Compound, System, Functional, Remark, "Et − Ev (+3/+1), InP [eV]"
an O vacancy with added H near the interface of Al2O3 on In-terminated InP(001), "0.1 Å into the amorphous Al2O3 from interface 1, the upper cation-terminated (001) face of InP against Al2O3", TASK, one site in one model; the passivant doesn't stay bonded at the defect; a nearby site is lower; a lower state of another sort isn't counted; includes a wider rearrangement of the stack; the same calculation in HSE06 missed its lab check, 0.53